With the study of adsorption in HSE06+D4 (starting from r2SCAN+rVV10's structures), we obtain for the monoclinic Cu3I2Cl (010) surface (No. 9) a CO adsorption energy (HSE06+D4) of -0.72 eV.